Simulation summary

DD-PBE0 on HSE06 geometries predicts that iron substituting for gallium (FeGa) in InGaZnO₄ [P2/m, #10] (Ga and Zn ordered in rows, charge +1, spin 2, about Cs symmetry, nucleus: Fe with 5 O at 1.81 to 1.98 Å, part of the defect and with the most spin) (remark: transition-metal guests' couplings missed their lab check; the orbital term is left out, and may be large) has a ⁵⁷Fe isotropic HFC constant of -17.1 MHz and an iron-57 axial hyperfine constant (A∥ − A_iso)/2 of -3.60 MHz. r²SCAN on HSE06 geometries predicts that Fe on Si's site in 4H-SiC [P63mc] (4H polytype, charge -1, spin 5/2, on the hexagonal site of Si, about C3v symmetry, nucleus: Fe with 4 C at 2.00 to 2.01 Å, part of the defect and with the most spin) (remark: transition-metal guests' couplings missed their lab check; the orbital term is left out, and may be large) has a ⁵⁷Fe isotropic HFC constant of -6.12 MHz and an iron-57 axial hyperfine constant (A∥ − A_iso)/2 of 0.00 MHz. DD-PBE0 on HSE06 geometries gives iron substituting for zirconium (FeZr) in monoclinic ZrO₂ (charge +2, spin 3, about C1 symmetry, nucleus: Fe with 6 O at 1.80 to 2.21 Å, part of the defect and with the most spin) (remark: transition-metal guests' couplings missed their lab check; the orbital term is left out, and may be large) a ⁵⁷Fe isotropic HFC constant of -8.50 MHz and an iron-57 axial hyperfine constant (A∥ − A_iso)/2 of 2.33 MHz. PBEsol on HSE06 geometries predicts that a pair made of iron substituting for gallium and an interstitial hydrogen atom (Fe_Ga–Hᵢ) in wurtzite GaN [P6₃mc, #186] (charge +1, spin 5/2, about C3v symmetry, nucleus: Fe with 4 N at 1.91 to 2.21 Å, 1 H at 2.04 Å and 3 Ga at 2.65 Å, part of the defect and with the most spin) (remark: transition-metal guests' couplings missed their lab check; the orbital term is left out, and may be large) has a ⁵⁷Fe isotropic HFC constant of -2.50 MHz and an iron-57 axial hyperfine constant (A∥ − A_iso)/2 of -0.32 MHz. DD-PBE0 on HSE06 geometries predicts that a pair made of a substitutional boron atom and an interstitial iron atom (B_Si–Feᵢ) in diamond cubic Si [Fd3̄m, #227] (charge 0, spin 3/2, about C3v symmetry, nucleus: Fe with 1 B at 2.26 Å and 9 Si at 2.40 to 2.81 Å, part of the defect and with the most spin) (remark: transition-metal guests' couplings missed their lab check; the orbital term is left out, and may be large) has a ⁵⁷Fe isotropic HFC constant of -13.2 MHz and an iron-57 axial hyperfine constant (A∥ − A_iso)/2 of 2.52 MHz. r²SCAN on HSE06 geometries predicts that iron substituting for indium (FeIn) in bixbyite In₂O₃ (charge +1, spin 2, on the In site with 6 O at a mean 2.19 Å, about C2 symmetry, nucleus: Fe with 6 O at 1.87 to 2.15 Å, part of the defect and with the most spin) (remark: transition-metal guests' couplings missed their lab check; the orbital term is left out, and may be large) has a ⁵⁷Fe isotropic HFC constant of -11.6 MHz and an iron-57 axial hyperfine constant (A∥ − A_iso)/2 of 2.81 MHz. r²SCAN on HSE06 geometries gives iron substituting for hafnium (FeHf) in monoclinic HfO₂ (charge +2, spin 3, about C1 symmetry, nucleus: Fe with 6 O at 1.80 to 2.21 Å, part of the defect and with the most spin) (remark: transition-metal guests' couplings missed their lab check; a lower, rearranged state exists; the orbital term is left out, and may be large) a ⁵⁷Fe isotropic HFC constant of -7.31 MHz and an iron-57 axial hyperfine constant (A∥ − A_iso)/2 of 2.30 MHz. r²SCAN on HSE06 geometries predicts that an interstitial iron atom (Feᵢ) in β-Si₃N₄ (charge 0, spin 1, about S6 symmetry, nucleus: Fe with 6 N at 2.47 to 2.48 Å and 6 Si at 2.77 Å, part of the defect and with the most spin) (remark: transition-metal guests' couplings missed their lab check; the orbital term is left out, and may be large) has a ⁵⁷Fe isotropic HFC constant of -63.9 MHz and an iron-57 axial hyperfine constant (A∥ − A_iso)/2 of -1.60 MHz. PBEsol on HSE06 geometries predicts that an interstitial iron atom (Feᵢ) in alpha-Al₂O₃ (charge +1, spin 3/2, about Ci symmetry, nucleus: Fe with 6 O at 2.06 to 2.08 Å and 2 Al at 2.19 Å, part of the defect and with the most spin) (remark: transition-metal guests' couplings missed their lab check; the orbital term is left out, and may be large) has a ⁵⁷Fe isotropic HFC constant of -19.3 MHz and an iron-57 axial hyperfine constant (A∥ − A_iso)/2 of -5.62 MHz. DD-PBE0 on HSE06 geometries predicts that iron substituting for hafnium (FeHf) in ordered Hf₀.₅Zr₀.₅O₂ [Pc, #7] (polar orthorhombic phase, Hf and Zr in alternate (001) planes, charge +2, spin 2, about C1 symmetry, nucleus: Fe with 6 O at 1.79 to 1.94 Å, part of the defect and with the most spin) (remark: transition-metal guests' couplings missed their lab check; a lower, rearranged state exists; the ground state is unsure; the orbital term is left out, and may be large) has a ⁵⁷Fe isotropic HFC constant of -11.8 MHz and an iron-57 axial hyperfine constant (A∥ − A_iso)/2 of -0.73 MHz. DD-PBE0 on HSE06 geometries gives iron substituting for titanium (FeTi) in anatase TiO₂ [I4₁/amd, #141] (charge 0, spin 2, about D2d symmetry, nucleus: Fe with 6 O at 1.83 to 1.98 Å, part of the defect and with the most spin) (remark: transition-metal guests' couplings missed their lab check; the orbital term is left out, and may be large) a ⁵⁷Fe isotropic HFC constant of -18.6 MHz and an iron-57 axial hyperfine constant (A∥ − A_iso)/2 of -4.01 MHz.